AlLiNaKH6 [F-43m] by HSE06 (remark: doubtful: it includes the strain energy of another functional's geometry) -> energy relative to the composition-weighted average of K2LiAlH6 and Na2LiAlH6 in their Fm-3m forms 8.302 meV per atom